First-principles data

rhombohedral CaMgSbI (R$\bar{3}$m, No. 166) was studied in rVV10, where its mean electron effective mass equals 0.37 m_e.

Zn4SeTe3 (Cm) was studied in DFT-PBEsol, where its mean electron effective mass equals 0.10 m_e.